Computed values

SnSi5C6 (space group Pmm2) by DFT-PBEsol -> hole mass (harmonic mean over directions) 0.596 m_e, shear modulus (Hill average) 162.3 GPa, Young's modulus (Hill average) 384.7 GPa, Poisson's ratio (Hill average) 0.185, Vickers hardness (empirical estimate) 24.50 GPa
Hg2CdMgSe4 (space group Cm) by MGGAC -> hole mass (harmonic mean over directions) 0.281 m_e